DFT results

formula & theory & shortest adsorbate-to-substrate C–Ru bond distance [Å] & shortest adsorbate-to-substrate O–Ru bond distance [Å] & r_max(C–C), adsorbate-internal bonds [Å] & intra-adsorbate C–H bond length [Å] & intra-adsorbate C–O bond length [Å] \\
\hline
CCHCHCO adsorbed on Ru(0001) & rev-vdW-DF2 & 1.99 & 2.08 & 1.47 & 1.09 & 1.30 \\